Calculated properties

Formula & Symmetry & Functional & Average Bader volume per Ca atom [Å3] & Average Bader volume per Zn atom [Å3] & Average Bader volume per Al atom [Å3] & Average Bader volume per Si atom [Å3] \\
\hline
AlCaSiZn₂ & I4̄m2 & r²SCAN & 13.9 & 20.4 & 12.7 & 23.2 \\